First-principles data

With DFT (r2SCAN), we obtain for CsSnSb [P63mc, no. 186] a total magnetic moment per atom of 0.00 Bohr magnetons per atom.
Calculations on In5Sn3 [Cmcm, no. 63] with DFT (r2SCAN) yield a spin polarization P of the electric current (P < 0 for minority spin) of 0.0 %, a lowest intraband plasma frequency over all polarization directions of 1.71 eV, a maximum plasma frequency over all directions of 5.20 eV, an electron mean free path–resistivity product λρ_0 of 22.7 10⁻¹⁶ Ω m², a minimum ρλ over the transport axes of 15.5 10⁻¹⁶ Ω m² and a worst-axis ρλ product of 94.9 10⁻¹⁶ Ω m².
With an independent-particle absorption spectrum (r2SCAN+rVV10, shifted to G0W0's gap), we obtain for MgTeCl6 [R3, no. 146] a 230 nm birefringence of 2.645 and a calculated optical absorption edge minus bandgap of 0.06 eV.
Calculations on Ba2NiH6 [C2/m, no. 12] with DFT (r2SCAN) yield a mass per unit volume of 4.23 g/cc, an energy relative to competing phases of 40 meV atom⁻¹ and an energy of cohesion of 3.00 eV atom⁻¹.
With DFT (r2SCAN), we obtain for Y2Zr3O9 [P1, no. 1] a V/N of 12.6 A^3/atom.
Calculations on LiSn2P2 [R-3m, no. 166] with DFT (PBEsol) yield an Allen–Dynes logarithmic average frequency of 9.7 meV, a clean-limit London penetration depth of 72 nm, a superconducting coherence length in the clean limit of 329 nm, a superconducting gap variation over the Fermi surface of 35 % and a twice the first moment of the Eliashberg function α²F(ω) of 141 meV².
With DFT (r2SCAN), we obtain for ThOsI [P-3m1, no. 164] (remark: the magnetic order is undecided) a total magnetic moment per atom of 0.05 Bohr magnetons per atom.
With DFT (r2SCAN), we obtain for CaPb3 [Imm2, no. 44] a total magnetic moment per atom of 0.00 Bohr magnetons per atom.
Calculations on zinc-blende gallium(III) nitride [F-43m, no. 216] with hybrid DFT (HSE06) yield a calculated E_gap of 3.00 eV. In the lab, it shows a band gap of 3.3 eV (cubic).
Calculations on Zr3V2Sn3B [P63/mcm, no. 193] with DFT (r2SCAN) yield a formation energy per atom of -0.59 eV atom⁻¹.
Calculations on CsAu3S2 [P-3m1] with r2SCAN+rVV10 yield a DOS effective mass of electrons m_de of 0.83 m_0, a m*_e along the lightest axis of 0.35 m_0, a maximum directional electron effective mass of 0.43 m_0, a splitting between the lowest and next conduction bands at the conduction band minimum of 0.96 eV, a hole density-of-states effective mass of 1.08 m_0 and a minimum eigenvalue of the hole effective-mass tensor of 0.45 m_0.
Calculations on SnIF [Pnma, no. 62] with r2SCAN+rVV10 yield a mass per unit volume of 5.44 g/cc, an energy relative to competing phases of 24 meV atom⁻¹ and an energy of cohesion of 3.40 eV atom⁻¹.
Calculations on MoTe2 (molybdenum ditelluride) [R3m, no. 160] with a calculation of effective masses (r2SCAN on HSE06+D3's structure, without spin-orbit coupling) yield a mean hole effective mass m_h* of 1.32 m_0, a DOS effective mass of electrons m_de of 1.55 m_0, a m*_e along the lightest axis of 0.40 m_0, a maximum directional electron effective mass of 0.52 m_0, a splitting between the lowest and next conduction bands at the conduction band minimum of 1.06 eV and a hole density-of-states effective mass of 2.39 m_0.
Calculations on YPb3 [Pm-3m, no. 221] with DFT (r2SCAN) yield a width of the spectral range with hyperbolic behavior of 0.00 eV, a metric chroma (C*) of 3, a perceptual lightness L* of 88, a CIELAB red–green component of 1, a b* component in CIE L*a*b* color space of 3 and a smallest principal plasma frequency ħω_p of 6.99 eV.
With r2SCAN, averaged at 300 K, we obtain for Ga3Ge4P3 [Imm2] a mean hole effective mass m_h* of 0.23 m_0.
Calculations on TlF (thallium(I) fluoride) [Pbcm, no. 57] with hybrid DFT (HSE06) yield a calculated E_g (direct) of 4.49 eV, a mass per unit volume of 7.34 g/cc and an energy relative to competing phases of -176 meV atom⁻¹. In experiments on TlF (Pbcm), the density is 8.36 g/cm³ (293 K).
With r2SCAN+rVV10, we obtain for MgIn [P4/mmm, no. 123] a formation energy per atom of -0.14 eV atom⁻¹.
Calculations on Tl2Zn3SeS4 [R3m, no. 160] with hybrid DFT (HSE06) yield a calculated E_gap of 1.29 eV.
With r2SCAN+rVV10, we obtain for TlYSe2 [P63/mmc, no. 194] a formation energy per atom of -1.60 eV atom⁻¹.
Calculations on LuIn7P8S32 [C2] (no spin) with r2SCAN+rVV10 yield a formation energy per atom of -0.55 eV atom⁻¹.
With derived from harmonic phonons (r2SCAN+U, with PBEsol+U's Born charges), we obtain for ZnCo(PO4)(OH) [P-1, no. 2] a r2SCAN+U lattice heat capacity per unit volume at 298 K in the harmonic approximation of 2.27 MJ/(m³·K).
With DFT (r2SCAN), we obtain for NaDyTi2O6 [P21/m, no. 11] (remark: without LO-TO splitting) a highest Γ-point phonon frequency of 812 cm-1.
With r2SCAN+rVV10, we obtain for GeH3F [Cmc21, no. 36] a formation energy per atom of -0.58 eV atom⁻¹.
Calculations on Rb4KBi2 [R-3m, no. 166] with r2SCAN+rVV10 yield a highest nuclear quadrupole resonance frequency of ²⁰⁹Bi of 171.74 MHz.
With DFT (PBEsol), we obtain for L12 ZrRh3 [Pm-3m, no. 221] a superconducting coherence length in the clean limit of 1697 nm, a twice the first moment of the Eliashberg function α²F(ω) of 156 meV², a clean-limit London penetration depth of 38 nm and an Allen–Dynes logarithmic average frequency of 19.1 meV.
With DFT (r2SCAN), we obtain for KZnSn [P4/nmm] a V/N of 29.4 A^3/atom.
With hybrid DFT (HSE06), we obtain for BaPdH4 [Immm, no. 71] a calculated E_g (direct) of 3.47 eV.
With DFT (r2SCAN), we obtain for CuCrSe2 (copper chromium diselenide) [R3m, no. 160] a DOS effective mass of electrons m_de of 7.60 m_0, a m*_e along the lightest axis of 1.66 m_0, a splitting between the lowest and next conduction bands at the conduction band minimum of 0.57 eV, a hole density-of-states effective mass of 1.23 m_0, a minimum eigenvalue of the hole effective-mass tensor of 0.75 m_0 and a largest principal effective mass of holes of 0.95 m_0.
With DFT (PBEsol), we obtain for Sc3SnB [Pm-3m, no. 221] a thermal pressure coefficient at 300 K (PBEsol) of 2.37 MPa/K and a PBEsol magnitude of the thermal pressure coefficient αK_T at T = 300 K of 2.37 MPa/K.
Calculations on HoSI [Pmmn, no. 59] with AMSET in r2SCAN with spin-orbit coupling yield a thermoelectric power from AMSET for 10¹⁹ holes/cm³ at 300 K of 280 μV/K.
With r2SCAN+U, we obtain for LaNiF7 [P312, no. 149] a formation energy per atom of -2.80 eV atom⁻¹.
Calculations on RhZr2N2 [I4/mmm, no. 139] with DFT (r2SCAN) yield a total magnetic moment per atom of 0.00 Bohr magnetons per atom.